Simulation summary

| compound | system | method | remark | result |
|---|---|---|---|---|
| a free-standing (011) film of 8 cation layers cut from polar orthorhombic (Pca21) Hf0.5Zr0.5O2 | polar axis c, Hf and Zr in alternate planes, with 1 HF taken up on each face per 37 Å² cell | r2SCAN+rVV10 | not checked against measurements; it may have no barrier to the lower form; only metastable | mean bond length of F bound to 1 cation (at the polarization's positive face) 1.92 Å; mean Bader charge of F bound to 1 cation (at the polarization's positive face) -0.71 e; average M–O_3c bond length on the positive polar face 2.11 Å; mean Bader charge of 3-coordinate oxygen at the positively polarised face -1.30 e; average M–OH distance for OH bridging 2 metal centers on the P+ side 2.22 Å; average Bader charge of OH coordinated to 2 cations on the positively polarized surface -0.71 e |
| free-standing ZrO2 slab (parent phase: monoclinic P21/c, orientation: (100), cation layers: 6) | double-sided HF adsorption, 1 per side per 28 Å² cell | r2SCAN+rVV10 | not checked against measurements | mean bond distance for surface fluorine with 1 nearest-neighbour cation 1.97 Å; mean Bader charge on surface fluorine atoms coordinated to 1 cation -0.74 e; average surface M–O_2c bond length 1.97 Å; average Bader charge of 2-fold coordinated surface O -1.20 e; average surface M–O_4c bond length 2.22 Å; average Bader charge of 4-fold coordinated surface O -1.37 e |
| (111) slab in vacuum with 5 cation layers cleaved from bulk cubic HfO2 (space group P-43m) | each face losing 2 O per 44 Å² and gaining 2 F for every O lost | r2SCAN+rVV10 | not checked against measurements; the film left that phase as it relaxed, and what it became depends on the search | mean bond distance for surface fluorine with 1 nearest-neighbour cation 1.89 Å; mean Bader charge on surface fluorine atoms coordinated to 1 cation -0.67 e; average surface M–F_2c bond length 2.13 Å; average Bader charge of 2-fold coordinated surface F -0.75 e; average surface M–O_3c bond length 2.09 Å; average Bader charge of 3-fold coordinated surface O -1.30 e |